| Formula | Space group | Case | Functional | Result |
|---|---|---|---|---|
| HfZr3Au2 | P4mm | - | r²SCAN | average net Bader charge per Au atom -1.53 e |
| CuCoV4O12 | P1 | - | r2SCAN+U | average net Bader charge per Cu atom 1.34 e; average net Bader charge per Co atom 1.52 e; average net Bader charge per V atom 2.31 e; average net Bader charge per O atom -1.01 e |
| Sr2FeAl3O8 | P21 | - | r2SCAN+U | elastic modulus c11 152 GPa; elastic modulus c12 68.6 GPa; elastic modulus c13 51.3 GPa; elastic modulus c22 122 GPa; elastic modulus c23 36.3 GPa; elastic modulus c33 120 GPa |
| Nb2MoAl | P4/mmm | - | r²SCAN | formation energy from the elements -0.19 eV/atom |
| SrNbF6 | C2 | - | r²SCAN | average Bader volume of Sr 17.8 Å3; average Bader volume of Nb 10.5 Å3; average Bader volume of F 17.2 Å3 |
| Sr3Ga2Sn3 | Cmcm | - | r²SCAN | absorption cross section per particle volume (C_abs/V) for a small sphere immersed in water, 400 to 700 nm 12 μm²/μm³; absorption cross section per particle volume (C_abs/V) for a small sphere immersed in water, 700 to 1350 nm 5.5 μm²/μm³ |
| Tl2PaBr4Cl2 | C2/m | - | r2SCAN+rVV10 | electron effective mass m* 6.50 m₀ |
| GdBi3Cr4O12 | Pm | - | r2SCAN+U | on-site magnetic moment m_Gd 6.86 μB |
| C10H16MoN6 | P-1 | - | r2SCAN+rVV10 | molybdenum electric field gradient (V_zz) 34.3 ×10²¹ V/m²; EFG asymmetry parameter η at the Mo site 0.14; Mo NQCC (absolute value) 18.3 MHz; max. NQR freq. (Mo) 5.45 MHz |
| CsCe2Cl6 | P-31m | - | r2SCAN+U | electron DOS mass m_de 6.3 m₀; CB effective density of states at 300 K 3.9e+20 cm^-3; spacing of the two lowest conduction bands in the spin channel of the CBM 0.38 eV; separation between the spin-up and spin-down conduction band minima 0.73 eV; valence band DOS mass 16 m₀; VB effective density of states at 300 K 1.5e+21 cm^-3 |
| Ba2CaMgAl2F14 | C2/c | - | r²SCAN | ratio of bulk to shear moduli (K/G) 2.08; longitudinal wave speed c_L 5.29 km s⁻¹; shear-wave speed c_s 2.87 km s⁻¹; Debye sound velocity v_D 3.20 km s⁻¹; T_Debye 406 K; κ_min 1.1 W m⁻¹ K⁻¹ |
| SrCaSe2 | P4/mmm | - | r2SCAN+rVV10 | formation energy from the elements -2.33 eV/atom |
| NbV3Mn4 | Pmmm | - | r²SCAN | bare conduction-electron plasma energy E_p 4.77 eV; minimum unscreened plasma energy over polarizations 4.40 eV; lowest plasmon frequency 11.22 eV; α_s (opaque sample) 45 %; fraction of daylight transmitted by a 10-nm-thick film 24 %; spectral extent of optical hyperbolicity 0.00 eV |
| YRhAgAu | Pmmm | - | r²SCAN | yttrium 4d occupation number per atom 2.1; barycentre of the filled part of the Y 4d band referenced to the Fermi energy -3.41 eV; rhodium 4d occupation number per atom 8.6; barycentre of the filled part of the Rh 4d band referenced to the Fermi energy -2.25 eV; silver 4d occupation number per atom 9.8; barycentre of the filled part of the Ag 4d band referenced to the Fermi energy -5.48 eV |
| TaOSCl7 | Pnma | - | r2SCAN+rVV10 | cohesive energy E_c including the spin-orbit interaction 3.55 eV/atom |
| BaFe(AsO4)2 | C2 | - | r2SCAN+U | formation energy from the elements -1.72 eV/atom |
| chalcopyrite MgGeSb2 | - | - | GW (G0W0 from r2SCAN) | calculated band gap 1.10 eV |
| Cu2PtBr5 | P1 | - | r2SCAN+rVV10 | separation of the two highest valence bands in the VBM spin channel 0.07 eV |
| HfTa5Nb4 | P4/mmm | - | r²SCAN | intensity reflection coefficient at 450 nm 46 %; intensity reflection coefficient at 550 nm 43 %; intensity reflection coefficient at 633 nm 55 %; intensity reflection coefficient at 650 nm 59 % |
| Ca2Pb3SnTe6 | C2/m | - | r2SCAN+rVV10 | lead 6s occupation number per atom 2.0; occupied Pb 6s band centre relative to the VBM -7.79 eV; lead 6p occupation number per atom 1.8; tin 5s occupation number per atom 1.9; occupied Sn 5s band centre relative to the VBM -5.97 eV; tin 5p occupation number per atom 1.9 |
| NaNpO4 | Cmmm | - | r2SCAN shifted to the HSE06 gap with spin–orbit coupling | refractive index extrapolated to infinite wavelength 2.15; optical dielectric constant 4.62; RI at 589 nm 2.32; long-wavelength Δn 0.625; birefringence (λ = 589 nm) 0.859; direct-transition absorption onset at α = 1 × 10⁴ cm⁻¹ 2.52 eV |
| La2Ru3Al | P63/mmc | - | r²SCAN | magnetic moment 0.33 μ_B/atom |
| Ru2AlGe | Fm-3m | - | r²SCAN | real part of the dielectric function at 633 nm 7.0; dielectric loss factor ε″ at 633 nm wavelength 5.7 |
| TlSnSbBr6 | P42nm | tin-119 Mössbauer spectra | r2SCAN+rVV10 | Sn isomer shift relative to CaSnO3 or SnO2 4.07 mm/s; Sn quadrupole splitting 0.14 mm/s; tin electric field gradient (V_zz) -1.63 ×10²¹ V/m²; EFG asymmetry parameter η at the Sn site 0.34 |